DFT results

freestanding (011)-oriented ZrO2 thin film 12 cation layers thick, cut from the ferroelectric orthorhombic Pca2_1 phase, polar c axis, 38 Å² surface cell with 3 H2O adsorbed per face and 1 H⁺ moved from the P+ face to the P− face / r²SCAN+rVV10 (remark: the same calculation in HSE06 missed its lab check; sensitive to the arrangement of H; the k-mesh can miss a band edge) / depth of the bulk valence band maximum below the vacuum level of the positive polar face 6.56 eV / depth of the bulk valence band maximum below the vacuum level of the negative polar face 6.06 eV
SiClF2 on δ-Ni2Si(100), Ni-terminated, in the b < a < c axis setting / rev-vdW-DF2 (remark: this method missed its lab check) / energy of formation from HF(g), SiH4(g), HCl(g) and H2(g) -4.72 eV
Σ85 (11 7 0)[001] symmetric tilt grain boundary in bcc Mo / GGA-PBEsol (remark: the same calculation in r2SCAN missed its lab check) / EGB 1.965 J/m2
low-density a-InGaZnO4 (ρ = 5.53 g/cm³), O atom (bonded to 2 In and 1 Zn at 1.95 to 2.21 Å), pristine, quenched model 7 / r2SCAN meta-GGA (remark: such values missed their lab check; a learned potential made the glass) / ¹⁷O quadrupolar coupling constant C_Q 4.42 MHz / quadrupole asymmetry parameter η 0.79
Mo in place of one Ni atom 0.5 Å below the Ni/Si-terminated NiSi(111) surface, axes b < a < c / rev-vdW-DF2 / h_Mo above the clean-surface top atomic plane -0.38 Å / shift of Mo from its lattice site 0.24 Å / nearest-neighbor Mo–Si distance 2.41 Å / nearest-neighbor Mo–Ni distance 2.74 Å / atoms-in-molecules (AIM) charge of molybdenum 0.20 e / maximum host-atom displacement 0.60 Å
reactant complex (RC) for gas-phase formation of MoO(NHSi(NH2)3)(OH)Br2 from MoO2Br2 and Si(NH2)4, singlet; second reactant: a molecular model of an amino group; surface modeled: silicon nitride / PW6B95-D3(BJ)//ωB97X-D3(BJ) (remark: not checked against measurements) / ΔH(298 K) relative to separated reactants -106.6 kJ mol⁻¹
reaction Ta(N(CH3)2)3(NH)* + H* → Ta(N(CH3)2)2(NH)* + HN(CH3)2* on N-terminated ε-TaN(10-11) / rev-vdW-DF2 (remark: this method missed its lab check; the saddle is only one stage's, and another may be higher; a much lower path may exist; DFT didn't follow the whole path) / activation energy Ea (reference: reactants adsorbed separately) 1.97 eV
reaction Al(N(CH3)2)(EtCp)* → Al(EtCp)* + N(CH3)2* on Al/Ni-terminated NiAl(110) / rev-vdW-DF2 (remark: this method missed its lab check) / intrinsic activation energy of the surface step, from the adsorbed reactant 0.69 eV
In-Zn-O in the amorphous phase (In:Zn at. ratio 2:1), O atom (bonded to 5 In at 2.22 to 2.62 Å), pristine, quenched model 1 / LAK on r²SCAN geometries (remark: such values missed their lab check; a learned potential made the glass) / ¹⁷O quadrupolar coupling constant C_Q -1.01 MHz
Ga vacancy near the interface of Al2O3 on GaN(0001), 1.6 Å into the GaN from interface 2, the N face, (000-1), of GaN against Al2O3, at a site bonded to 4 N, Fermi level at the VBM of GaN, against α-Ga / HSE06 hybrid DFT (remark: one site in one model; not converged with the cell's size; a hybrid's energy for a metal is a doubtful reference; not checked against measurements) / defect formation energy in charge state -3 13.45 eV
YF3(010), ligand transfer F* + SiHCl(CH3)2 → Cl* + SiHF(CH3)2, which hands Cl to a top Y atom (originally bonded to 8 F), 1.66 nm² cell / transition-state theory on r²SCAN+rVV10 (remark: this method missed its lab check on barriers) / log10 of the pseudo-first-order rate constant in s⁻¹ per free site, from the gas at 1 Torr and 150 °C -2.2 / log10 of the pseudo-first-order rate constant in s⁻¹ per free site, from the gas at 1 Torr and 250 °C -1.7 / log10 of the pseudo-first-order rate constant in s⁻¹ per free site, from the gas at 1 Torr and 350 °C -1.4 / log10 of the surface reaction rate constant in s⁻¹ at 150 °C, from the adsorbed state 3.2 / log10 of the surface reaction rate constant in s⁻¹ at 250 °C, from the adsorbed state 4.9 / log10 of the surface reaction rate constant in s⁻¹ at 350 °C, from the adsorbed state 6.0
wurtzite-structure AlN with 33.3% of its cation sites occupied by Nd, zero external stress, random alloy modelled by one Al32Nd16N48 SQS / r²SCAN+rVV10 (remark: not checked against measurements) / unit-cell parameter a 3.365 Å / unit-cell parameter c 5.334 Å